{"compound": "BaGe2O2N2", "space_group": "Pbcn", "method": "r2SCAN with spin–orbit coupling", "valence-band spin-splitting energy [meV]": 0.00, "valence-band spin-splitting coefficient α [eV Å]": 0.00, "conduction-band spin splitting [meV]": 0.00, "conduction-band spin-splitting constant α [eV Å]": 0.00}
{"compound": "LiRbSeO4", "space_group": "P6_3", "method": "r2SCAN with spin–orbit coupling", "valence-band spin-splitting energy [meV]": 12, "conduction-band spin splitting [meV]": 0.00}
{"compound": "AgHfO5As", "space_group": "C2/c", "method": "r2SCAN with spin–orbit coupling", "valence-band spin-splitting energy [meV]": 0.00, "valence-band spin-splitting coefficient α [eV Å]": 0.00, "conduction-band spin splitting [meV]": 0.00, "conduction-band spin-splitting constant α [eV Å]": 0.00}
{"compound": "PbAu4P10", "space_group": "R3m", "method": "r2SCAN with spin–orbit coupling", "valence-band spin-splitting energy [meV]": 10, "valence-band spin-splitting coefficient α [eV Å]": 0.30, "conduction-band spin splitting [meV]": 0.00}
{"compound": "Sn3PO4F3", "space_group": "R3", "method": "r2SCAN with spin–orbit coupling", "valence-band spin-splitting energy [meV]": 2, "conduction-band spin splitting [meV]": 51}
{"compound": "ZnCd2Te2Se", "space_group": "Cmc2_1", "method": "r2SCAN with spin–orbit coupling", "valence-band spin-splitting energy [meV]": 0.00, "valence-band spin-splitting coefficient α [eV Å]": 0.06, "conduction-band spin splitting [meV]": 0.00}
{"compound": "Sr2MgWO6", "space_group": "Fm-3m", "method": "r2SCAN with spin–orbit coupling", "valence-band spin-splitting energy [meV]": 0.00, "valence-band spin-splitting coefficient α [eV Å]": 0.00, "conduction-band spin splitting [meV]": 0.00, "conduction-band spin-splitting constant α [eV Å]": 0.00}
{"compound": "C13H11NO3S", "space_group": "P-1", "method": "r2SCAN with spin–orbit coupling", "valence-band spin-splitting energy [meV]": 0.00, "valence-band spin-splitting coefficient α [eV Å]": 0.00, "conduction-band spin splitting [meV]": 0.00, "conduction-band spin-splitting constant α [eV Å]": 0.00}
{"compound": "Ag8SiS6", "space_group": "Pna21", "method": "r2SCAN with spin–orbit coupling", "valence-band spin-splitting energy [meV]": 0.00, "valence-band spin-splitting coefficient α [eV Å]": 0.10, "conduction-band spin splitting [meV]": 0.00}
{"compound": "Nb3TiO6", "space_group": "R-3", "method": "r2SCAN with spin–orbit coupling", "valence-band spin-splitting energy [meV]": 0.00, "valence-band spin-splitting coefficient α [eV Å]": 0.00, "conduction-band spin splitting [meV]": 0.00, "conduction-band spin-splitting constant α [eV Å]": 0.00}
{"compound": "Zr2Li6O7", "space_group": "C2/c", "method": "r2SCAN with spin–orbit coupling", "valence-band spin-splitting energy [meV]": 0.00, "valence-band spin-splitting coefficient α [eV Å]": 0.00, "conduction-band spin splitting [meV]": 0.00, "conduction-band spin-splitting constant α [eV Å]": 0.00}
{"compound": "CdBaPH", "space_group": "R-3m", "method": "r2SCAN with spin–orbit coupling", "valence-band spin-splitting energy [meV]": 0.00, "valence-band spin-splitting coefficient α [eV Å]": 0.00, "conduction-band spin splitting [meV]": 0.00, "conduction-band spin-splitting constant α [eV Å]": 0.00}